When the reaction MoCl5 → MoCl4* + Cl* at a full inhibitor layer of CF3COOH (bound by CF3COOH → C2O2F3* + ½ H2; 5.6 per nm²), less one molecule per cell, on bare TiN(100) slab (lateral cell area 1.78 nm², under 10 Pa of gas) is calculated with transition-state theory on r2SCAN+rVV10 (remark: not checked against measurements; the product can fall back, so it assumes a further step that takes 1 s; with estimated vibrations), the log10 of the net rate per site in s⁻¹ at 250 °C, for this reaction in the absence of competing ones is 1.3, the log10 of the net rate per site in s⁻¹ at 400 °C, for this reaction in the absence of competing ones is -2.3 and the log10 of the net rate per site in s⁻¹ at 550 °C, for this reaction in the absence of competing ones is -4.6. When the reaction O-H* + HfCl4 → O-HfCl3* + HCl at a full inhibitor layer of butyl(dimethylamino)dimethylsilane (bound by SiMe2(nBu)(NMe2) + H* → SiC6H15* + C2H7N; 2.1 per nm²) on a-SiO2 slab with 4.1 surface OH per nm² (lateral cell area 1.45 nm², under 10 Pa of gas) is calculated with transition-state theory on ωB97M-V//r2SCAN+rVV10 (remark: not checked against measurements; an unconfirmed saddle; one patch of a glass that a learned potential made; the separated products may be too high; the slab has a lower form; with estimated vibrations), the log10 of the net rate per site in s⁻¹ at 150 °C, for this reaction in the absence of competing ones is 0.2, the log10 of the net rate per site in s⁻¹ at 250 °C, for this reaction in the absence of competing ones is 0.1 and the log10 of the net rate per site in s⁻¹ at 350 °C, for this reaction in the absence of competing ones is 0.0. When the reaction Ru(EtCp)(NC4H4) → Ru(EtCp)* + NC4H4* (Ru(EtCp)(NC4H4) = (ethylcyclopentadienyl)(pyrrolyl)ruthenium) at a full inhibitor layer of acetic acid (bound by AcOH → C2H3O2* + ½ H2; 7.6 per nm²) on bare Ru(0001) slab (lateral cell area 1.57 nm², under 10 Pa of gas) is calculated with transition-state theory on r2SCAN+rVV10 (remark: not checked against measurements; a structure isn't fully relaxed; a surface atom is drawn up, over an unknown barrier; from a constrained structure, not a true saddle; its electronic state is in doubt; the final products' energy is unknown; the inhibitors move aside, over an unknown barrier; with estimated vibrations), the log10 of the net rate per site in s⁻¹ at 150 °C, for this reaction in the absence of competing ones is -90.7, the log10 of the net rate per site in s⁻¹ at 250 °C, for this reaction in the absence of competing ones is -73.6 and the log10 of the net rate per site in s⁻¹ at 350 °C, for this reaction in the absence of competing ones is -61.9. We ran transition-state theory on r2SCAN+rVV10 on the reaction [C6H6N]* + HfCl4 → Cl* + [C6H6N]HfCl3 at a full inhibitor layer of aniline (bound by aniline + OH* → C6H6N* + H2O; 4.2 per nm²) on amorphous HfO2 with 6.7 OH per nm² (1.19 nm² cell, gas at 10 Pa) (remark: not checked against measurements; from a constrained structure, not a true saddle; one patch of a glass that a learned potential made; with estimated vibrations) and found that its log10 of the net rate per site in s⁻¹ at 150 °C, for this reaction in the absence of competing ones is -8.8, its log10 of the net rate per site in s⁻¹ at 250 °C, for this reaction in the absence of competing ones is -7.5 and its log10 of the net rate per site in s⁻¹ at 350 °C, for this reaction in the absence of competing ones is -6.6. When the reaction N-H* + AlMe2(OiPr) → N-AlMe(OiPr)* + CH4 (AlMe2(OiPr) = isopropoxodimethylaluminium) on a-Si3N4 with 4.3 NH2/nm² and 4.3 NH/nm² (lateral cell area 1.16 nm², under 10 Pa of gas) is calculated with transition-state theory on r2SCAN+rVV10 (remark: this method missed its lab check on sticking probabilities; its edge-sharing tetrahedra may be unusually reactive; one patch of a glass that a learned potential made; the slab has a lower form; with estimated vibrations), the log10 of the net rate per site in s⁻¹ at 150 °C, for this reaction in the absence of competing ones is -1.9, the log10 of the net rate per site in s⁻¹ at 250 °C, for this reaction in the absence of competing ones is 1.0, the log10 of the net rate per site in s⁻¹ at 350 °C, for this reaction in the absence of competing ones is 1.9 and the log10 of the net rate per site in s⁻¹ at 450 °C, for this reaction in the absence of competing ones is 1.3. When the reaction Mo(CO)6 → Mo(CO)5* + CO* at a full inhibitor layer of butanal (bound by butanal → C4H7O* + ½ H2; 5.9 per nm²) on bare Mo(110) slab (lateral cell area 1.54 nm², under 10 Pa of gas) is calculated with transition-state theory on rev-vdW-DF2//r2SCAN+rVV10 (remark: not checked against measurements; from a constrained structure, not a true saddle; the final products' energy is unknown; with estimated vibrations), the log10 of the net rate per site in s⁻¹ at 150 °C, for this reaction in the absence of competing ones is -58.4, the log10 of the net rate per site in s⁻¹ at 250 °C, for this reaction in the absence of competing ones is -47.9 and the log10 of the net rate per site in s⁻¹ at 350 °C, for this reaction in the absence of competing ones is -40.8. When the reaction C6H15OSi* + H* → C6H16OSi at a full inhibitor layer of butyl(dimethylamino)dimethylsilane (bound by SiMe2(nBu)(NMe2) + H* → SiC6H15* + C2H7N; 2.7 per nm²) on amorphous Al2O3 with 7.2 OH per nm² (1.11 nm² cell) is calculated with transition-state theory on rev-vdW-DF2//r2SCAN+rVV10 (remark: r2SCAN+rVV10 missed its lab check on layers' densities and losses; one patch of a glass that a learned potential made; the slab has a lower form), the log10 of the net rate per site in s⁻¹ at 150 °C, for this reaction in the absence of competing ones is 5.5, the log10 of the net rate per site in s⁻¹ at 250 °C, for this reaction in the absence of competing ones is 8.2, the log10 of the net rate per site in s⁻¹ at 350 °C, for this reaction in the absence of competing ones is 10.0 and the log10 of the net rate per site in s⁻¹ at 450 °C, for this reaction in the absence of competing ones is 10.9. When the reaction Ru(dmbd)(CO)3 → Ru(CO)3* + dmbd* (Ru(dmbd)(CO)3 = tricarbonyl(2,3-dimethylbutadiene)ruthenium) on bare Pt(111) slab (lateral cell area 1.07 nm², under 10 Pa of gas) is calculated with transition-state theory on r2SCAN+rVV10 (remark: this method missed its lab check on sticking probabilities; its electronic state is in doubt; no saddle was found; the adsorbed molecule has a nearly broken bond; the product can fall back, so it assumes a further step that takes 1 s; with estimated vibrations), the log10 of the net rate per site in s⁻¹ at 150 °C, for this reaction in the absence of competing ones is -12.5, the log10 of the net rate per site in s⁻¹ at 250 °C, for this reaction in the absence of competing ones is -10.1, the log10 of the net rate per site in s⁻¹ at 350 °C, for this reaction in the absence of competing ones is -8.5 and the log10 of the net rate per site in s⁻¹ at 450 °C, for this reaction in the absence of competing ones is -7.3. When the reaction [C2H3O2]* + Hf(NMe2)4 → NMe2* + [C2H3O2]Hf(NMe2)3* (Hf(NMe2)4 = tetrakis(dimethylamido)hafnium) at a full inhibitor layer of acetic acid (bound by AcOH → C2H3O2* + ½ H2; 6.7 per nm²) on bare Cu(111) (1.48 nm² cell, gas at 10 Pa) is calculated with transition-state theory on r2SCAN+rVV10 (remark: not checked against measurements; a lower path may exist; from a constrained structure, not a true saddle; the final products' energy is unknown; with estimated vibrations), the log10 of the net rate per site in s⁻¹ at 150 °C, for this reaction in the absence of competing ones is -32.8, the log10 of the net rate per site in s⁻¹ at 250 °C, for this reaction in the absence of competing ones is -27.5 and the log10 of the net rate per site in s⁻¹ at 350 °C, for this reaction in the absence of competing ones is -24.0. We ran transition-state theory on rev-vdW-DF2//r2SCAN+rVV10 on the reaction O-H* + RuO4 → O-RuO3(OH)* on m-ZrO2(-111) hydroxylated with 4.5 bridging OH nm⁻² (lateral cell area 1.33 nm², under 10 Pa of gas) (remark: this method missed its lab check on sticking probabilities; includes a rearrangement of the surface; other bonds change too; the product can fall back, so it assumes a further step that takes 1 s) and found that its log10 of the net rate per site in s⁻¹ at 150 °C, for this reaction in the absence of competing ones is -3.0, its log10 of the net rate per site in s⁻¹ at 250 °C, for this reaction in the absence of competing ones is -4.9, its log10 of the net rate per site in s⁻¹ at 350 °C, for this reaction in the absence of competing ones is -6.2 and its log10 of the net rate per site in s⁻¹ at 450 °C, for this reaction in the absence of competing ones is -7.1. When the reaction EtOH → OEt* + H* (by O-H scission, opening one of the surface's Si-Si bonds; EtOH = ethanol) on Si(100)-(2×1), with one H on each dimer atom (1.18 nm² cell, gas at 10 Pa) is calculated with transition-state theory on rev-vdW-DF2//r2SCAN+rVV10 (remark: this method missed its lab check on sticking probabilities), the log10 of the net rate per site in s⁻¹ at 150 °C, for this reaction in the absence of competing ones is -9.2, the log10 of the net rate per site in s⁻¹ at 250 °C, for this reaction in the absence of competing ones is -7.3, the log10 of the net rate per site in s⁻¹ at 350 °C, for this reaction in the absence of competing ones is -6.1 and the log10 of the net rate per site in s⁻¹ at 450 °C, for this reaction in the absence of competing ones is -6.0.